DFT results

* RbBrClF in P4mm: HSE06 theoretical band gap 3.34 eV
* K2Mg(CO3)2 in R-3m: DD-r2SCANH theoretical band gap 9.05 eV
* NaBi(IO3)4 in P21212: HSE06 theoretical band gap 3.94 eV
* Y2Ti3MoO12 in P21/c: r2SCAN theoretical band gap 2.74 eV
* bromargyrite (AgBr): HSE06+D3 theoretical band gap 2.02 eV [expt.: band gap = 2.8 eV (probably from optical gap)]
* PbSnTa2S4 in P-3m1: r2SCAN theoretical band gap 0.00 eV
* Fr2Ba2AsP in P4mm: HSE06 theoretical band gap 1.31 eV
* NiAs-type NiBi: PBEsol theoretical band gap 0.00 eV [expt.: band gap = 0 eV (B8_1, a metal, no gap)]